First-principles data

## Ag2AuSe4V (#111)
SCAN+rVV10 results
remark: doubtful: the cell and its end members may not have kept one structure
mixing energy relative to Au3VSe4 and Ag3VSe4 in the P-43m structure: -0.372 meV per atom